Computed values

With DFT-HSE06, we obtain for oxygen vacancy in amorphous indium–gallium–magnesium oxide (In:Ga:Mg atomic ratio 1:1:1) (remark: a learned potential made the glass; not checked against measurements; the RPA puts such levels lower in energy; at some sites another trap is over 1 eV lower) a site-to-site variation (standard deviation) of the +2/0 defect level of 0.32 eV, a std. dev. of ε(+2/0) across sites, each charge state taken after any hop to lower energy of 0.26 eV and an inter-site standard deviation of the ε(+2/0) transition level, same-site charge states of 0.38 eV.
With r2SCAN+rVV10, we obtain for the band of the bend of CH bonded to two C and Zr (mixed with the C-C stretch of CH bonded to two C and Zr; the highest in wavenumber of 6 such; 2 modes per cell) at the reacting site after the step O-SiMe3* + ZrCp(NMe2)3 → O-Zr(C5H5)(NMe2)2* + SiMe3(NMe2) (earlier: SiMe3(NMe2) binds at O-H and loses NMe2 as HNMe2) on alpha-cristobalite SiO2 (101) surface carrying 4.9 × 10¹⁴ single silanols/cm² (1.6 nm² cell) (remark: the product may have lower forms) a portion of the band attributable to the stated motion of 53 %.
With DFT-r2SCAN, we obtain for a Ga atom (with a share of the trapped electrons; neighbours O at 1.91, 2.01, 2.01, 2.09 and 2.13 Å; nearest metal Ga at 2.73 Å; 1.72 Å from the defect) at an O vacancy (charge 0; the missing O was bonded to 4 Ga; nearest metals Ga at 1.2 Å, Ga at 1.7 Å, Ga at 2.2 Å, Ga at 2.5 Å and Ga at 3.5 Å) in am-Ga2O3 (remark: such values missed their lab check; a learned potential made the glass) a C_Q (e²qQ/h) of ⁷¹Ga of -5.7 MHz and a η (EFG) of 0.34.
Calculations on the etch step HF(g) → F (on 3 Zn) + H (on 1 O), with the surface's O-Zn parted (HF splitting its H-F bond, starting over Zn and O) on fluorinated wurtzite ZnO(10-10) slab with 11.9 F per nm² of surface (1.34 nm² cell) with HSE06-D3(BJ)//r2SCAN+rVV10 (remark: the saddle covers only a later part of the step; the surface is metastable, as it has a lower form) yield a theoretical gap between the highest occupied and lowest unoccupied levels of the thin slab at the TS, including surface states of 2.96 eV.
With PBEsol ΔSCF on r2SCAN+rVV10 geometries, we obtain for a C atom (bonded to H, 2 C and Mg; one of 5 alike) of intact adsorbed MgCp2 on hydroxylated (-111) surface of monoclinic ZrO2 with 4.5 bridging OH groups per nm² (coverage 0.75 per nm²) (remark: not checked against measurements; partly dissociated, with a bond stretched by over 18%; a bond of the surface opens) a ΔBE(C 1s) vs. C bonded to H, 2 C and Mg in MgCp2(g) of -1.87 eV.
With rev-vdW-DF2 on r2SCAN+rVV10 geometries, we obtain for the reaction B-N + HBr → B-Br + H-N of one molecule with one B-N bond in amorphous SiBCN with 8% H (modelled as Si28B24N54C8H10) (at one 1.43 Å bond picked as typical, with the attacked B bonded to 2 N and 1 C, and the leaving N to 2 B and 1 Si at angles of 107° and 120° to the bond) (remark: the same calculation in r2SCAN+rVV10 missed its lab check on reaction energies; the glass is a bond-switching model; other bonds change too; this glass's gap and easiest reactions may be those of defects; the attacked bond doesn't fully break) an overall reaction energy from the free gas molecule and guest-free glass to the product (negative if downhill) of 0.91 eV.
With DFT-r2SCAN, we obtain for an O atom (bonded to 3 In; 3.00 Å from the defect) (the lower in coupling of 2 such) at an O vacancy (charge +2; the missing O was bonded to 3 In and 1 Zn; nearest metals Zn at 2.0 Å, In at 2.4 Å, In at 2.5 Å, In at 2.6 Å and In at 3.3 Å) in non-crystalline In-Zn oxide of metal composition In:Zn = 2:1 (remark: such values missed their lab check; a learned potential made the glass) a ¹⁷O NMR quadrupolar coupling parameter C_Q of -4.18 MHz and a η (EFG) of 0.38.
Calculations on Mg on Si's site next to Mg on Si's site in 4H-SiC (P63mc) (4H polytype, charge +1, spin 5/2, on the hexagonal site of Si and the quasi-cubic site of Si, about Cs symmetry, nucleus: Mg with 4 C at 2.08 to 2.13 Å, part of the defect, 2.08 Å from the atom with the most spin, mean of 2 alike) with r2SCAN on HSE06 geometries yield a ²⁵Mg NQCC of -5.56 MHz and a Voronoi spin population of the atom of 0.128 electrons.